Calculated properties

Within the study of adsorption in BEEF-vdW (on RPBE's structures), the (31-2) surface of Hf2Ti3C4 (space group C2/m) (slab: large) is found to have a σ_BEEF-vdW(ΔE_ads(Cl)) of 0.25 eV.